Simulation summary

- low-cristobalite SiO2(101) with 4.9 single silanol groups per square nanometre, reaction O-Si(OEt)3* → O-SiH(OEt)2* + MeCH=O (β-hydride elimination; following O-H* + Si(OEt)4 → O-Si(OEt)3* + EtOH; the grafted Si is bonded to one O of the surface), 1.63 nm² cell: transition-state theory on ωB97M-V//r2SCAN+rVV10 with a CCSD(T) cluster correction (remark: not checked against measurements) common logarithm of the reaction rate constant over the barrier (s⁻¹) at T = 100 °C -32.7, common logarithm of the reaction rate constant over the barrier (s⁻¹) at T = 200 °C -23.1, common logarithm of the reaction rate constant over the barrier (s⁻¹) at T = 300 °C -16.8, common logarithm of the reaction rate constant over the barrier (s⁻¹) at T = 400 °C -12.3